## RuWN (Imma)
DFT (PBEsol) results
formation enthalpy: 0.03 eV atom⁻¹

## CsKS (P42/mmc)
WC results
theoretical band gap E_g: 1.75 eV